DFT results

compound & symmetry & case & functional & result \\
\hline
Sr2NiGe & R3m & (11-20) surface, 6.3 Å film & DFT (PBEsol) & D(E) averaged from about 0.2 eV below to about 0.2 eV above E$_{F}$ 0.967 states/eV per atom \\
ZrS & - & (100) film, about 9 Å thick & HISS & computed band-gap energy 0.0 eV \\
ordered In$_{0.875}$Ga$_{0.125}$Te & C2 & neutral tellurium vacancy (site 4 of 4), 32-atom cell & DFT (PBEsol) & mean outward relaxation of the nearest neighbours around the defect -0.457 Å; max. displacement of host atoms 0.517 Å \\
BiN$_{9}$ & P-1 & nitrogen-site carbon (site 1 of 9), 1 in 36 & rVV10 & substitution energy E$_{sub}$ 2.1 eV \\